- InP (space group F-43m) doped with C to 1.2×10²¹ cm⁻³ (6.25% substitution of P), regular array of uncharged dopant atoms, r2SCAN+rVV10-optimized cell of the undoped host, spin-orbit effects omitted: HSE06 on r2SCAN geometries (remark: not checked against measurements) dopant scattering potential for holes (rms matrix element times cell volume, between states 0.76 Å⁻¹ apart and 0.25 eV from the band edge) 10 eV Å³
- F-43m InAs containing 2.8×10²⁰ cm⁻³ of Cd_In defects (1.56% of In sites), regular array of uncharged dopant atoms, r2SCAN+rVV10-optimized cell of the undoped host, spin-orbit effects omitted: TASK on r2SCAN geometries (remark: not checked against measurements) dopant scattering potential for holes (rms matrix element times cell volume, between states 0.45 Å⁻¹ apart and 0.17 eV from the band edge) 52 eV Å³
- 2H-WS2:As (P63/mmc, [As] = 7.7×10²⁰ cm⁻³, 2.08% of S sites), bulk layered material, ordered neutral dopants, lattice constants fixed at pristine r2SCAN+rVV10 values, SOC neglected: r2SCAN on r2SCAN+rVV10 geometries (remark: not checked against measurements) dopant scattering potential for holes (rms matrix element times cell volume, between states 0.66 Å⁻¹ apart and 0.67 eV from the band edge) 44 eV Å³
- 2H-MoS2:V (P63/mmc, [V] = 7.7×10²⁰ cm⁻³, 4.17% of Mo sites), bulk layered material, ordered neutral dopants, lattice constants fixed at pristine r2SCAN+rVV10 values, SOC neglected: HSE06 on r2SCAN+rVV10 geometries (remark: not checked against measurements) dopant scattering potential for holes (rms matrix element times cell volume, between states 0.66 Å⁻¹ apart and 0.62 eV from the band edge) 110 eV Å³
- F-43m InP containing 7.3×10²⁰ cm⁻³ of C_P defects (3.7% of P sites), regular array of uncharged dopant atoms, r2SCAN+rVV10-optimized cell of the undoped host, spin-orbit effects omitted: TASK on r2SCAN geometries (remark: not checked against measurements) dopant scattering potential for holes (rms matrix element times cell volume, between states 0.62 Å⁻¹ apart and 0.28 eV from the band edge) 7 eV Å³
- Si (Fd-3m) doped with 1.56 at.% substitutional In (7.7×10²⁰ cm⁻³), periodic dopants in the neutral charge state, lattice vectors of the r2SCAN-relaxed undoped host, spin-orbit effects omitted: r2SCAN (remark: not checked against measurements) dopant scattering potential for holes (rms matrix element times cell volume, between states 0.58 Å⁻¹ apart and 0.29 eV from the band edge) 120 eV Å³
- F-43m GaAs containing 6.9×10²⁰ cm⁻³ of Zn_Ga defects (3.12% of Ga sites), periodic dopants in the neutral charge state, lattice vectors of the r2SCAN-relaxed undoped host, spin-orbit effects omitted: HSE06 on r2SCAN geometries (remark: not checked against measurements) dopant scattering potential for holes (rms matrix element times cell volume, between states 0.55 Å⁻¹ apart and 0.27 eV from the band edge) 42 eV Å³
- 3C-SiC (F-43m) with In on 6.25% of the Si sites (3.0×10²¹ cm⁻³), periodic array of neutral dopants, at the undoped r2SCAN lattice, no spin-orbit coupling: r2SCAN (remark: not checked against measurements) dopant scattering potential for holes (rms matrix element times cell volume, between states 1.02 Å⁻¹ apart and 0.17 eV from the band edge) 76 eV Å³